NiCoSi (Pnma) by DFT-r2SCAN -> enthalpy of formation -0.41 eV/atom
Ba3CuRu2O9 (C2/m) by r²SCAN+U -> enthalpy of formation -2.07 eV/atom
Ti3NiN (Cmcm) by DFT-r2SCAN -> enthalpy of formation -1.06 eV/atom
Pd₂Ca₂P (Immm) by DFT-r2SCAN -> enthalpy of formation -0.89 eV/atom
InAuY₄O (Cmcm) by DFT-r2SCAN -> enthalpy of formation -1.35 eV/atom
OsTl₂Cl₂F₄ (C2/m) by DFT-r2SCAN -> enthalpy of formation -1.65 eV/atom
RhRuYP₂ (I-4m2) by DFT-r2SCAN -> enthalpy of formation -1.15 eV/atom
Pu2C3-type Ce₂C₃ by DFT-r2SCAN -> enthalpy of formation -0.37 eV/atom [lab value: formation enthalpy = -176.6 kJ/mol, or -0.3661 eV/atom (cubic, 298 K)]